interstitial O2 in low-density a-InGaZnO4 (5.53 g/cm³) (at a site beside a void where it rests at charge 0 as a triplet O2 molecule, with O bonded to no metal, and O bonded to Zn at 2.28 Å) was studied in DD-PBE0 (remark: a learned potential made the glass; not checked against measurements, and a related check on crystals missed; one site in one model), where its effective Hubbard correlation energy U of the defect equals 0.70 eV.

Within RPBE//r²SCAN+rVV10, the ligand transfer F* + HI → I* + HF, which hands I to a top Zr atom (originally bonded to 6 F) on (100) face of β-ZrF4 (1.54 nm² cell) (remark: r2SCAN+rVV10 missed its lab check on barriers; a lower path may exist) is found to have an activation energy from the adsorbed state of 0.43 eV, a ΔETS (relative to the separated reactants) of 0.72 eV, an Ea,rev (from the adsorbed products) of 0.11 eV and a largest cumulative energy rise from any state to a later one on the reaction and desorption pathway of 0.72 eV.

Within r²SCAN-D4//ωB97X-D3(BJ), the Sr⁺ + OH + 2e⁻ product channel in the electron ionization of gas-phase Sr(OH) (remark: not checked against measurements) is found to have a thermochemical threshold Eth(0 K) of 9.75 eV.

Within CCSD(T)//ωB97X-D3(BJ), the process CrO2H2(g) + e⁻ → CrO2H⁺(g, rearranged) + H(g) + 2e⁻ (remark: not checked against measurements; some of this molecule's thresholds have a large triples correction; spin-contaminated) is found to have a thermochemical threshold Eth(0 K) of 9.95 eV.

F on Se's site in 2H-WSe2 (P63/mmc) was studied in HSE06 (remark: this method missed its lab check), where its max. stable charge state q equals 1 e.

Within binary-encounter-Bethe (BEB) theory on Hartree-Fock orbitals with an ωB97M-V threshold, gaseous Ni(OMe)2 (name: dimethoxonickel) (remark: not checked against measurements; its ionization threshold is unsure; Hartree-Fock's electronic state may differ from DFT's) is found to have a Maxwellian electron-impact ionization rate coefficient at Te = 2 eV of 1.7e-16 m³/s, a Maxwellian electron-impact ionization rate coefficient at Te = 3 eV of 1.6e-15 m³/s, a Maxwellian electron-impact ionization rate coefficient at Te = 5 eV of 1.1e-14 m³/s and a Maxwellian electron-impact ionization rate coefficient at Te = 10 eV of 6.5e-14 m³/s.

gaseous InMeCl2⁻ (doublet, anion of: dichloro(methyl)indium) was studied in ωB97X-D3(BJ), where its E_ZPE equals 0.997 eV, its lowest harmonic vibrational frequency equals 68 cm^-1 and its highest harmonic vibrational frequency equals 3149 cm^-1.

Within r²SCAN+rVV10, SOCl2 adsorbed on bare RuAl(110) (coverage 1.00 per nm², intact) (remark: partly dissociated, with a bond stretched by over 18%; at best metastable, as a reacted form is lower in r2SCAN+rVV10) is found to have a Q_Bader(adsorbate), net of -1.24 e and a change in surface work function due to the adsorbate of 0.37 eV.

the complex of AlH(C2H5)2 with BH2CH2CH3 formed when Al(C2H5)3 and BH3 exchange ligands in the gas phase (singlet) was studied in ωB97X-D3(BJ), where its d(Al–C) for the bond broken by the reaction equals 3.43 Å, its bond order (Mayer) of the Al–C bond broken on going from reactants to products equals 0.00, its d(B–H) for the bond broken by the reaction equals 1.30 Å, its bond order (Mayer) of the B–H bond broken on going from reactants to products equals 0.52, its d(Al–H) for the bond formed by the reaction equals 1.75 Å and its Mayer bond order of the Al–H bond formed in the reaction equals 0.43.

Within rev-vdW-DF2, C2H4 adsorbed on Si-terminated MnP-type RhSi(011) (axes b < a < c) is found to have a vibrational zero-point energy change accompanying adsorption of 0.06 eV, an adsorbate net charge from Bader charge analysis of -1.17 e, a change in work function due to adsorption of one adsorbate per 1.58 nm² of -0.12 eV and a largest harmonic frequency of the adsorbed species of 2985 cm^-1.

One H2 molecule in amorphous Si30B8O72 (borosilicate glass, 4 B : 15 Si) (at one cell's bottleneck, in a ring of 8 Si and 8 O atoms, centred 2.09 Å from the nearest atom of the undisturbed glass, closest contact H to O 2.41 Å) was studied in rev-vdW-DF2 on r²SCAN+rVV10 geometries (remark: not checked against measurements; the glass is a bond-switching model), where its activation energy for permeation, from the gas phase to the top of the easiest path through the glass equals 0.36 eV and its ETS − E_min for diffusion (TS: highest point of the easiest path through the glass, min: lowest-energy site) equals 0.47 eV.

Within HSE06 on r²SCAN geometries, SnO2 (P42/mnm) heavily doped with F to 1.7×10²¹ cm⁻³ (3.12% substitution of O) (periodic array of neutral dopants, at the undoped r2SCAN lattice, no spin-orbit coupling) (remark: not checked against measurements) is found to have a number of conduction electrons per impurity atom of 1 and a calculated energy gap of the pure host crystal of 2.827 eV.